{"compound": "Ca4Mg3", "space_group": "R-3", "system": "(11-20) slab, film thickness 14.9 Å", "method": "HSEsol", "DOS within ~0.2 eV of EF [states/eV per atom]": 0.779}